Simulation summary

We ran r2SCAN on Ga8N3P3Sb2 (Pm, monoclinic) and found that its density of states within about 0.4 eV of the Fermi level is 0.071 states/eV per atom.
We ran HSE06 on substitutional magnesium on the lithium site (Mg(Li)) in LiLa2AuO2Se2 (P-4m2, tetragonal) (1 out of 4) and found that its calculated widest gap near the Fermi level is 2.058 eV and its calculated gap between filled and empty levels is 0.000 eV.
We ran rSCAN on a neutral Li vacancy in RbLiCdS2 (C2/m) (30-atom cell, from the pure elements) (remark: doubtful: it includes the strain energy of another functional's geometry) and found that its defect formation energy is 3.57 eV.
We ran PBEsol on substitutional hafnium on the scandium site (Hf(Sc)) in B2 ScCo (1 out of 16) (remark: doubtful: the moment doesn't fit the electron count, so bands are partly filled on this k-mesh) and found that its net spin moment of the cell is 3.219 μB and its largest spin moment on one atom is 0.343 μB.
We ran AM05 on neutral interstitial gold (Au(i)) in Au4In7Bi (P-43m, cubic) (24-atom supercell, referenced to the pure elements) (remark: doubtful: it includes the strain energy of another functional's geometry) and found that its defect formation energy is 0.60 eV.
When the (010) face of Mg2GeO4 (magnesium orthogermanate) (Pbam, orthorhombic) (d_slab = 9.0 Å) is calculated with LDA, the ionization potential is 6.56 eV.
We ran PBEsol on the (110) surface of TaNbMoMn (P4mm) (11.0 Å film) and found that its density of states within about 0.2 eV of the Fermi level is 0.943 states/eV per atom.
When the neutral gallium vacancy (V(Ga)) (5-fold site) in SrZnGa2Sn (Imm2, orthorhombic) (25-atom supercell, referenced to the pure elements) is calculated with PET-OMat-S (machine-learned potential), the defect formation energy is 0.82 eV.
When the (10-10) face of HfNi3Zn2 (P-3m1, trigonal) (d_slab = 10.8 Å) is calculated with r2SCAN, the density of states within about 0.2 eV of the Fermi level is 0.577 states/eV per atom.
When Al substituting for Ge in W2GeSi3 (P21/m) (1 in 4) is calculated with r2SCAN, the lattice constant a is 4.573 Å, the lattice constant b is 4.572 Å, the lattice constant c is 7.924 Å, the mean distance from the doped site to its 10 nearest neighbours is 2.647 Å and the change in volume per atom is -0.078 %.
We ran r²SCAN+SOC on PdAuSnSb (P3m1, trigonal) and found that its density of states within about 0.2 eV of the Fermi level is 0.376 states/eV per atom and its mean Fermi velocity is 8.872 10⁵ m/s.
When TiNb5Ni6 (Immm) is calculated with PET-OMat-S (machine-learned potential), the energy of formation is -0.18 eV per atom.